DFT results

According to RPBE on rescaled r²SCAN geometries, cleavage along a (111) plane doped with Mn at Cu sites in Cu (copper) in Fm-3m (6.03 Mn per nm² or 1 per 3 primitive cells of the plane, neutral cell, cut between atomic planes 2.06 Å apart) (remark: not checked against measurements) has a change in the rigid work of separation per Mn atom (from the pure crystal's) of 0.10 eV, a peak traction (in rigid separation, estimated at r2SCAN's peak opening) of 17.7 GPa and a relative change in the peak traction (from the pure crystal's, estimated at r2SCAN's peak opening) of 2.3 %.